DFT results

| formula | symmetry | system | theory | remark | calculated minimum vertical band gap [eV] |
|---|---|---|---|---|---|
| Bi2TeSe | P3m1 | - | r2SCAN0 | doubtful: the step to a band edge, which was taken from another method's bands, may not hold here | 0.834 |
| ordered MoSe0.5S1.5 | - | two-dimensional crystal, ε = +2.4% along the shortest lattice translation, zero transverse strain | PBE | - | 1.473 |